DFT results

Ca$_{2}$Sn$_{3}$O$_{8}$ (C2/m, monoclinic) by r²SCAN+rVV10 => density 5.25 g/cm³, energy above competing phases 32 meV/atom, cohesive energy 5.30 eV/atom
Ca$_{2}$PbGe$_{2}$ (P4/mbm, tetragonal) by DFT (r2SCAN) => density 5.63 g/cm³, energy above competing phases 21 meV/atom, cohesive energy 3.55 eV/atom, states at Fermi level 0.45 per eV per atom